KH2PO4 (I-42d) / r2SCAN / electronic contribution to the dielectric constant from r2SCAN: 2.29; vs measured: electronic permittivity 2.16 (single crystal, at 500 nm, along c, square of index near 500 nm, not long-wavelength limit)
Li4Pd3O8 (R-3m) / r2SCAN / average volume per atom: 9.7 Å^3/atom